Calculated properties

Task: estimate the result of a mean-field microkinetic model on rev-vdW-DF2 (worse than guessing on published processes) for thermal ALD of MoSi$_{2}$ on Mo/Si-terminated tetragonal MoSi$_{2}$(110) from MoCl$_{5}$, then Si$_{2}$Cl$_{6}$, then H$_{2}$ (doses: 10 Pa for 2 s then 100 Pa for 10 s then 100 Pa for 10 s, with 5 s purges) (remark: this model missed its lab check; some by-products' volatility is assumed; the precursor may go on decomposing, so the real window may end far lower; the film may be impure; by-products leave only because the model's crowding weakens their binding; a dose's limit may be the assumed depth at some temperatures).
Answer: lowest temperature of the ALD window (scanned from 50 to 400 °C) 300 °C and highest temperature of the ALD window (scanned from 50 to 400 °C) 400 °C